DFT results

With r²SCAN, we obtain for C diffusion along the Σ3 (110) twist grain boundary in bcc Mo (remark: this method missed its lab check) a segregation energy from its most stable site in bulk Mo (negative if bound) of -1.27 eV.